## zinc-blende GaAs (space group F-43m), interstitial Co, charge +1, spin 1, about Td symmetry, nucleus: Co with 4 Ga at 2.57 Å and 6 As at 2.83 Å, part of the defect and with the most spin
PBEsol on HSE06 geometries results
remark: not checked against measurements
C_Q(⁵⁹Co): 0.00 MHz

## N2OSi2 (space group #36), Co incorporated on the Si sublattice, charge 0, spin 5/2, about C1 symmetry, nucleus: Co with 1 O at 1.78 Å and 3 N at 1.81 to 1.84 Å, part of the defect and with the most spin
PBEsol on HSE06 geometries results
remark: not checked against measurements
C_Q(⁵⁹Co): 29.6 MHz